Calculations on a neutral missing Bi atom in monoclinic BiSnCuSe3 [P2_1/m, No. 11] (24-atom cell) with PBEsol yield a computed HOMO-LUMO gap of 0.000 eV.

With MN15-L, we obtain for a neutral C vacancy in Y4CNS2 [P-3m1] (32-atom cell) an electronic density of states near the Fermi level (within about 0.4 eV) of 0.326 states/eV per atom.

Calculations on monoclinic Al7Ti3 [C2/m, No. 12] with PBEsol yield a ΔHf of -0.42 eV/atom.

Calculations on a 2D form of triclinic CaSb2F12 [P-1, No. 2] (2 layers) with HSE06+D3 yield an average distance from each atom to its closest neighbor of 1.920 Å, an out-of-plane distance between the outermost atoms of 16.25 Å and a mean interlayer distance of 8.661 Å.

Calculations on a neutral Ag vacancy in AuAg4In7 [Amm2] (24-atom cell) with r2SCAN+rVV10 yield an electronic density of states near the Fermi level (within about 0.4 eV) of 0.375 states/eV per atom.

With HSE06, we obtain for Co substituting for Rh in NbRhAs2 [Pnma] (1 in 8) an electronic density of states near the Fermi level (within about 0.4 eV) of 0.362 states/eV per atom.

Calculations on Ge at the Ga position in monoclinic GaCd2CuS4 [Cm, No. 8] (1 in 4) with r2SCAN+rVV10 yield a computed HOMO-LUMO gap of 0.000 eV.

Calculations on a neutral missing Hf atom in tetragonal TiHfSb [P4/nmm, No. 129] (24-atom cell) with HSE06 yield an electronic density of states near the Fermi level (within about 0.4 eV) of 0.524 states/eV per atom.